Crystal; Case; Method; Remark; Lasting energy change (of the relaxed slab and whatever left it, at rest, over the untouched slab and the free projectile) [eV]
Si(100)-(2×1), with one Br on each dimer atom; one impact of a neutral 25 eV Xe atom, incident along the normal, on a line that passes 0.93 Å from Br 2.1 Å above the top and 0.70 Å from Si at the top, slab at 0 K; DFT-r2SCAN; "not checked against measurements; one trajectory, not a mean"; 3.61